Simulation summary

According to PBE, Fe1 Mg1 O3 [R-3, No. 148] (biaxial ε∥ = +4.5%, (0001) plane) has an εzz (z normal to the (0001) plane) of -3.294 %.

According to PBEsol, Hf2 N5 Ti1 Zr2 [R-3m, No. 166] (biaxial ε∥ = -0.5%, (0001) plane) has an εzz (z normal to the (0001) plane) of 0.407 %.

According to PBEsol, N1 Zr1 [P63/mmc, No. 194] (biaxial ε∥ = -4.5%, (0001) plane) has an εzz (z normal to the (0001) plane) of 2.686 %.

According to PBE, Mg1 N2 Si1 [P3m1, No. 156] (biaxial ε∥ = +1%, (0001) plane) has an εzz (z normal to the (0001) plane) of -0.414 %.

At the PBEsol level, Ga2 N1 P1 [P3m1, No. 156] (biaxial ε∥ = -0.5%, (0001) plane) shows an εzz (z normal to the (0001) plane) of 0.229 %.

According to PBEsol, Cl6 La1 Pr1 [P-6, No. 174] (biaxial ε∥ = +1.6%, (0001) plane) has an εzz (z normal to the (0001) plane) of -1.341 %.

At the r2SCAN level, L1₁-ordered PtCu (biaxial ε∥ = -0.5%, (0001) plane) shows an εzz (z normal to the (0001) plane) of 0.435 %.

At the PBEsol level, B2 Pr1 Ru3 [P6/mmm, No. 191] (biaxial ε∥ = -1%, (0001) plane) shows an εzz (z normal to the (0001) plane) of 0.752 %.

According to rev-vdW-DF2, C5 Ge1 Si5 Sn1 [P3m1, No. 156] (biaxial ε∥ = -2.4%, (0001) plane) has an εzz (z normal to the (0001) plane) of 0.330 %.

At the PBEsol level, EuAgBi [P63/mmc] (+1% biaxial strain in the (0001) plane) shows an εzz (z normal to the (0001) plane) of -1.394 %.

At the PBEsol level, Bi2 Fe1 O6 Ru1 [R3, No. 146] (biaxial ε∥ = +3%, (0001) plane) shows an εzz (z normal to the (0001) plane) of -4.818 %.

At the PBEsol level, Ge15 Si1 [P3m1, No. 156] (biaxial ε∥ = +1%, (0001) plane) shows an εzz (z normal to the (0001) plane) of -0.412 %.

According to rev-vdW-DF2, graphite (C) [P63/mmc, No. 194] (biaxial ε∥ = +1%, (0001) plane) has an εzz (z normal to the (0001) plane) of 0.195 %.

At the PBEsol level, CaCu5-type LaCo5 (biaxial ε∥ = +1%, (0001) plane) shows an εzz (z normal to the (0001) plane) of -0.994 %.

According to PBE+D3(BJ), S2 Ta1 [R-3m, No. 166] (biaxial ε∥ = -0.5%, (0001) plane) has an εzz (z normal to the (0001) plane) of 0.196 %.

At the r2SCAN level, HfTiCSi [R3m] (+1.5% biaxial strain in the (0001) plane) shows an εzz (z normal to the (0001) plane) of -1.473 %.